We ran DFT (r2SCAN) on Pt2Al3 [P-3m1] (+2.4% uniaxial strain along [0001], other dimensions held) (remark: without LO-TO splitting) and found that its highest Γ-point phonon frequency is 330 cm-1.

We ran DFT (LDA) on BaY2Se3 [P-3m1] (P-3m1 configuration) (remark: doubtful: it includes the strain energy of another functional's geometry) and found that its enthalpy of formation is -1.92 eV atom⁻¹.

We ran DFT (r2SCAN) on VAgCd2 [P4/mmm] and found that its enthalpy of formation is 0.12 eV atom⁻¹.

We ran EAM (force field) on Cu3Ta13 [Amm2] and found that its volume per atom is 17.0 Å³ per atom.